Co₅Ca₃O₁₀ in P-1, triclinic; r²SCAN+U; net magnetization 0.2 μB per atom
Sn₃Na₄S₈ in P-4, tetragonal; DFT (r2SCAN); net magnetization 0.0 μB per atom
C₂N₂Cl₄ in P2₁/c, monoclinic; r²SCAN+rVV10; net magnetization 0.0 μB per atom
TaSe2 in P63/mmc; DFT (PBE); net magnetization 0.0 μB per atom